Calculated properties

With Boltzmann equation in r2SCAN+rVV10, we obtain for Mo2 S3 Se1 (No. 156) a share of the lattice thermal conductivity that is tunnelling between modes at 300 K by the Boltzmann equation in r2SCAN of 0.07 %, a ratio of the best direction's lattice thermal conductivity to the worst's at 300 K by the Boltzmann equation in r2SCAN of 45.45, a lattice thermal conductivity in its worst direction at 300 K by the Boltzmann equation in r2SCAN of 1.80 W/(m K), a mean width of the phonons, as a share of their frequency, at 300 K by the Boltzmann equation in r2SCAN of 0.22 % and a mean lattice thermal conductivity in r2SCAN with dispersion forces at 300 K of 55.27 W/(m K). Calculations on Ba2 La1 O6 Sb1 (No. 148) with Boltzmann equation in r2SCAN yield a share of the lattice thermal conductivity that is tunnelling between modes at 300 K by the Boltzmann equation in r2SCAN of 29.95 %, a ratio of the best direction's lattice thermal conductivity to the worst's at 300 K by the Boltzmann equation in r2SCAN of 1.05, a lattice thermal conductivity in its worst direction at 300 K by the Boltzmann equation in r2SCAN of 1.13 W/(m K), a mean width of the phonons, as a share of their frequency, in r2SCAN at 300 K of 5.1 % and a mean lattice thermal conductivity at 300 K by the Boltzmann equation in r2SCAN of 1.15 W/(m K). Calculations on Ge2 O6 Zr1 (No. 162) with Boltzmann equation in r2SCAN yield a share of the lattice thermal conductivity that is tunnelling between modes at 300 K by the Boltzmann equation in r2SCAN of 2.55 %, a ratio of the best direction's lattice thermal conductivity to the worst's at 300 K by the Boltzmann equation in r2SCAN of 1.11, a lattice thermal conductivity in its worst direction at 300 K by the Boltzmann equation in r2SCAN of 15.95 W/(m K), a mean width of the phonons, as a share of their frequency, in r2SCAN at 300 K of 1.2 % and a mean lattice thermal conductivity at 300 K by the Boltzmann equation in r2SCAN of 17.16 W/(m K). Calculations on In2 O1 Y4 (No. 11) with Boltzmann equation in r2SCAN yield a share of the lattice thermal conductivity that is tunnelling between modes at 300 K by the Boltzmann equation in r2SCAN of 6.47 % and a mean width of the phonons, as a share of their frequency, in r2SCAN at 300 K of 1.9 %. Calculations on wulfenite (lead molybdate) (No. 88) with Boltzmann equation in r2SCAN yield a share of the lattice thermal conductivity that is tunnelling between modes at 300 K by the Boltzmann equation in r2SCAN of 24.42 %, a ratio of the best direction's lattice thermal conductivity to the worst's at 300 K by the Boltzmann equation in r2SCAN of 1.13, a lattice thermal conductivity in its worst direction at 300 K by the Boltzmann equation in r2SCAN of 1.24 W/(m K), a mean width of the phonons, as a share of their frequency, at 300 K by the Boltzmann equation in r2SCAN of 4.61 % and a mean lattice thermal conductivity in r2SCAN at 300 K of 1.35 W/(m K). When PbMoO4 (I41/a) is measured, the thermal conductivity is 1.5 W/(m K) (same along a and c). Calculations on O6 Ra4 Zr1 (No. 167) with Boltzmann equation in r2SCAN yield a share of the lattice thermal conductivity that is tunnelling between modes at 300 K by the Boltzmann equation in r2SCAN of 17.58 %, a ratio of the best direction's lattice thermal conductivity to the worst's at 300 K by the Boltzmann equation in r2SCAN of 1.49, a lattice thermal conductivity in r2SCAN at 300 K in the worst direction of 1.44 W/(m K), a mean width of the phonons, as a share of their frequency, at 300 K by the Boltzmann equation in r2SCAN of 3.60 % and a mean lattice thermal conductivity at 300 K by the Boltzmann equation in r2SCAN of 1.68 W/(m K). Calculations on CaTiTeO6 (P312) with Boltzmann equation in r2SCAN yield a share of the lattice thermal conductivity that is tunnelling between modes at 300 K by the Boltzmann equation in r2SCAN of 3.10 %, a ratio of the best direction's lattice thermal conductivity to the worst's at 300 K by the Boltzmann equation in r2SCAN of 1.86, a lattice thermal conductivity in its worst direction at 300 K by the Boltzmann equation in r2SCAN of 4.55 W/(m K), a mean width of the phonons, as a share of their frequency, in r2SCAN at 300 K of 1.7 % and a mean lattice thermal conductivity in r2SCAN at 300 K of 7.16 W/(m K). With Boltzmann equation in r2SCAN, we obtain for O4 Sb1 Ta1 (No. 2) a share of the lattice thermal conductivity that is tunnelling between modes at 300 K by the Boltzmann equation in r2SCAN of 30.81 %, a ratio of the best direction's lattice thermal conductivity to the worst's at 300 K by the Boltzmann equation in r2SCAN of 1.27, a lattice thermal conductivity in r2SCAN at 300 K in the worst direction of 1.78 W/(m K), a mean width of the phonons, as a share of their frequency, at 300 K by the Boltzmann equation in r2SCAN of 4.67 % and a mean lattice thermal conductivity at 300 K by the Boltzmann equation in r2SCAN of 2.04 W/(m K). With Boltzmann equation in r2SCAN+rVV10, we obtain for As4 Cd1 Mg1 Sn2 (No. 82) a share of the lattice thermal conductivity that is tunnelling between modes at 300 K by the Boltzmann equation in r2SCAN of 0.85 %, a ratio of the best direction's lattice thermal conductivity to the worst's at 300 K by the Boltzmann equation in r2SCAN of 1.04, a lattice thermal conductivity in its worst direction at 300 K by the Boltzmann equation in r2SCAN of 7.31 W/(m K), a mean width of the phonons, as a share of their frequency, at 300 K by the Boltzmann equation in r2SCAN of 0.97 % and a mean lattice thermal conductivity at 300 K by the Boltzmann equation in r2SCAN of 7.52 W/(m K). Calculations on Cu1 In1 Mg1 Te3 (No. 8) with Boltzmann equation in r2SCAN yield a share of the lattice thermal conductivity that is tunnelling between modes at 300 K by the Boltzmann equation in r2SCAN of 0.66 %, a ratio of the best direction's lattice thermal conductivity to the worst's at 300 K by the Boltzmann equation in r2SCAN of 1.38, a lattice thermal conductivity in its worst direction at 300 K by the Boltzmann equation in r2SCAN of 5.34 W/(m K), a mean width of the phonons, as a share of their frequency, at 300 K by the Boltzmann equation in r2SCAN of 1.48 % and a mean lattice thermal conductivity in r2SCAN at 300 K of 6.2 W/(m K). Calculations on Bi1 Ho1 O3 (No. 161) with Boltzmann equation in r2SCAN yield a share of the lattice thermal conductivity that is tunnelling between modes at 300 K by the Boltzmann equation in r2SCAN of 10.93 %, a ratio of the best direction's lattice thermal conductivity to the worst's at 300 K by the Boltzmann equation in r2SCAN of 1.06, a lattice thermal conductivity in r2SCAN at 300 K in the worst direction of 3.27 W/(m K), a mean width of the phonons, as a share of their frequency, at 300 K by the Boltzmann equation in r2SCAN of 4.12 % and a mean lattice thermal conductivity at 300 K by the Boltzmann equation in r2SCAN of 3.40 W/(m K). Calculations on O6 Sc2 W1 (No. 136) with Boltzmann equation in r2SCAN yield a share of the lattice thermal conductivity that is tunnelling between modes at 300 K by the Boltzmann equation in r2SCAN of 6.18 %, a ratio of the best direction's lattice thermal conductivity to the worst's at 300 K by the Boltzmann equation in r2SCAN of 1.10, a lattice thermal conductivity in its worst direction at 300 K by the Boltzmann equation in r2SCAN of 9.48 W/(m K), a mean width of the phonons, as a share of their frequency, at 300 K by the Boltzmann equation in r2SCAN of 2.30 % and a mean lattice thermal conductivity at 300 K by the Boltzmann equation in r2SCAN of 10.13 W/(m K). With Boltzmann equation in r2SCAN, we obtain for Ac1 Sb1 (No. 225) a share of the lattice thermal conductivity that is tunnelling between modes at 300 K by the Boltzmann equation in r2SCAN of 0.00 %, a ratio of the best direction's lattice thermal conductivity to the worst's at 300 K by the Boltzmann equation in r2SCAN of 1.00, a lattice thermal conductivity in its worst direction at 300 K by the Boltzmann equation in r2SCAN of 11.63 W/(m K), a mean width of the phonons, as a share of their frequency, at 300 K by the Boltzmann equation in r2SCAN of 0.50 % and a mean lattice thermal conductivity in r2SCAN at 300 K of 11.63 W/(m K). With Boltzmann equation in r2SCAN, we obtain for Li2Ti3O7 (lithium trititanate) (No. 11) a share of the lattice thermal conductivity that is tunnelling between modes at 300 K by the Boltzmann equation in r2SCAN of 16.87 %, a ratio of the best direction's lattice thermal conductivity to the worst's at 300 K by the Boltzmann equation in r2SCAN of 3.17, a lattice thermal conductivity in its worst direction at 300 K by the Boltzmann equation in r2SCAN of 2.16 W/(m K), a mean width of the phonons, as a share of their frequency, at 300 K by the Boltzmann equation in r2SCAN of 3.31 % and a mean lattice thermal conductivity in r2SCAN at 300 K of 4.72 W/(m K). With Boltzmann equation in r2SCAN, we obtain for Be4 Se1 Te3 (No. 115) a share of the lattice thermal conductivity that is tunnelling between modes at 300 K by the Boltzmann equation in r2SCAN of 0.23 %, a ratio of the best direction's lattice thermal conductivity to the worst's at 300 K by the Boltzmann equation in r2SCAN of 1.46, a lattice thermal conductivity in its worst direction at 300 K by the Boltzmann equation in r2SCAN of 30.41 W/(m K), a mean width of the phonons, as a share of their frequency, at 300 K by the Boltzmann equation in r2SCAN of 0.36 % and a mean lattice thermal conductivity in r2SCAN at 300 K of 39.7 W/(m K). Calculations on monoclinic wolframite scandium niobate with Boltzmann equation in r2SCAN yield a share of the lattice thermal conductivity that is tunnelling between modes at 300 K by the Boltzmann equation in r2SCAN of 6.00 %, a ratio of the best direction's lattice thermal conductivity to the worst's at 300 K by the Boltzmann equation in r2SCAN of 1.84, a lattice thermal conductivity in its worst direction at 300 K by the Boltzmann equation in r2SCAN of 5.70 W/(m K), a mean width of the phonons, as a share of their frequency, at 300 K by the Boltzmann equation in r2SCAN of 1.90 %, a mean lattice thermal conductivity at 300 K by the Boltzmann equation in r2SCAN of 8.31 W/(m K) and a mean lattice thermal conductivity in r2SCAN at 300 K in grains of 20 nm of 4.23 W/(m K). With Boltzmann equation in r2SCAN, we obtain for M-type GdTaO4 (C2/c) a share of the lattice thermal conductivity that is tunnelling between modes at 300 K by the Boltzmann equation in r2SCAN of 6.78 % and a mean width of the phonons, as a share of their frequency, at 300 K by the Boltzmann equation in r2SCAN of 2.23 %. Calculations on As1 Cu1 Mg1 (No. 62) with Boltzmann equation in r2SCAN yield a share of the lattice thermal conductivity that is tunnelling between modes at 300 K by the Boltzmann equation in r2SCAN of 27.00 %, a ratio of the lattice thermal conductivity in r2SCAN at 300 K in the best direction to that in the worst of 1.13, a lattice thermal conductivity in r2SCAN at 300 K in the worst direction of 1.11 W/(m K), a mean width of the phonons, as a share of their frequency, in r2SCAN at 300 K of 5.7 % and a mean lattice thermal conductivity at 300 K by the Boltzmann equation in r2SCAN of 1.18 W/(m K). With Boltzmann equation in r2SCAN, we obtain for K1 P1 Sr1 (No. 62) a share of the lattice thermal conductivity that is tunnelling between modes at 300 K by the Boltzmann equation in r2SCAN of 8.00 %, a ratio of the best direction's lattice thermal conductivity to the worst's at 300 K by the Boltzmann equation in r2SCAN of 1.41, a lattice thermal conductivity in its worst direction at 300 K by the Boltzmann equation in r2SCAN of 1.50 W/(m K), a mean width of the phonons, as a share of their frequency, at 300 K by the Boltzmann equation in r2SCAN of 2.00 %, a mean lattice thermal conductivity at 300 K by the Boltzmann equation in r2SCAN of 1.90 W/(m K) and a mean lattice thermal conductivity in r2SCAN at 300 K in grains of 20 nm of 1.09 W/(m K). Calculations on Ag2 Hg1 Sn1 Te4 (No. 121) with Boltzmann equation in r2SCAN+rVV10 yield a share of the lattice thermal conductivity that is tunnelling between modes at 300 K by the Boltzmann equation in r2SCAN of 11.63 % and a mean width of the phonons, as a share of their frequency, at 300 K by the Boltzmann equation in r2SCAN of 6.27 %. Calculations on Sr2GaTaO6 (strontium gallium tantalate) (No. 87) with Boltzmann equation in r2SCAN yield a share of the lattice thermal conductivity that is tunnelling between modes at 300 K by the Boltzmann equation in r2SCAN of 11.95 %, a ratio of the best direction's lattice thermal conductivity to the worst's at 300 K by the Boltzmann equation in r2SCAN of 1.24, a lattice thermal conductivity in its worst direction at 300 K by the Boltzmann equation in r2SCAN of 4.24 W/(m K), a mean width of the phonons, as a share of their frequency, at 300 K by the Boltzmann equation in r2SCAN of 3.05 %, a mean lattice thermal conductivity at 300 K by the Boltzmann equation in r2SCAN of 4.57 W/(m K) and a mean lattice thermal conductivity in r2SCAN at 300 K in grains of 20 nm of 3.37 W/(m K). With Boltzmann equation in r2SCAN+rVV10, we obtain for stannite Cu2CdSiTe4 a share of the lattice thermal conductivity that is tunnelling between modes at 300 K by the Boltzmann equation in r2SCAN of 1.95 %, a ratio of the lattice thermal conductivity in r2SCAN with dispersion forces at 300 K in the best direction to that in the worst of 1.27, a lattice thermal conductivity in r2SCAN with dispersion forces at 300 K in the worst direction of 4.28 W/(m K), a mean width of the phonons, as a share of their frequency, in r2SCAN with dispersion forces at 300 K of 1.6 % and a mean lattice thermal conductivity at 300 K by the Boltzmann equation in r2SCAN of 5.04 W/(m K).